Computed values

## cubic Y<sub>2</sub>O<sub>3</sub>, complex formed by a vacant O site and a N dopant on an O site (VO–NO), charge state 0, C1 symmetry
PBEsol at r2SCAN's lattice results
mean distance from N to 4 Y neighbours (for the defect's N): 2.248 Å